DFT results

crystal & symmetry & method & result \\
\hline
TlPd4Sb2As & Imm2 & r2SCAN meta-GGA & ρ × λ (worst axis) 19.1 ×10⁻¹⁶ Ω m² \\
AgPd3La2Ge4 & P-4m2 & r2SCAN meta-GGA & reflectance dip wavelength 390 nm; reflectivity at the dip wavelength 35 % \\